DFT results

Au₂CuSbO₄ [P1] by hybrid DFT (HSE06) → theoretical direct band gap 0.88 eV, bandgap calculated with spin–orbit coupling (SOC) 0.52 eV
Ba2U2O7 [Imma] by hybrid DFT (HSE06) → theoretical direct band gap 3.63 eV, bandgap calculated with spin–orbit coupling (SOC) 3.22 eV
AuHoS₂ [P3m1] by hybrid DFT (HSE06) (remark: 4f levels left out) → theoretical direct band gap 1.83 eV
K3Tl(TeO3)2 [P-3] by hybrid DFT (HSE06) → theoretical direct band gap 4.08 eV